ferroelectric orthorhombic hafnium oxide, Y at the Hf position paired with the H interstitial (Y$_{Hf}$–H$_{i}$), in its lowest form at each charge / HSE06 (remark: not checked against measurements) / lowest eigenvalue of the elastic dipole tensor in charge state 0 (positive for lattice expansion): 7.9 eV / middle principal value of the elastic dipole tensor P$_{ij}$ at q = 0 (positive = expands the crystal): 11.7 eV / P$_1$ in the 0 charge state (elastic dipole principal values ordered P$_1$ ≥ P$_2$ ≥ P$_3$, positive for dilatation of the crystal): 13.3 eV
sapphire (alumina), Ge at the Al position paired with a vacant Al site (Ge$_{Al}$–Va$_{Al}$), in its lowest form at each charge / HSE06 (remark: the supercell may bias an open shell's anisotropy; not checked against measurements) / min eig(P$_{ij}$), elastic dipole tensor, q = -1, E$_F$ − E$_{VBM}$ = 0 (positive for expansion): 4.1 eV / intermediate principal value of the elastic dipole tensor (positive = expansive) for charge state -1, Fermi level at the VBM: 7.6 eV / P$_1$ in the -1 charge state for E$_F$ = E$_v$ (elastic dipole principal values ordered P$_1$ ≥ P$_2$ ≥ P$_3$, positive for dilatation of the crystal): 9.5 eV